Simulation summary

crystal  symmetry  functional  result
Ga3InIr4La2  P-4m2, #115  r2SCAN  unscreened intraband plasma energy 3.73 eV; minimum unscreened plasma energy over polarizations 3.21 eV; lowest bulk plasmon energy 13.31 eV; solar absorptance at zero transmittance 43 %; daylight transmission at 10 nm thickness 20 %; spectral extent of optical hyperbolicity 0.00 eV
SrPd2AsP  I4mm  r2SCAN  As quadrupolar coupling magnitude 114 MHz; position of the highest-frequency peak in the arsenic NQR spectrum 56.9 MHz; Vzz at the P nucleus 5.32 ×10²¹ V/m²; asymmetry parameter of the electric field gradient at P 0.00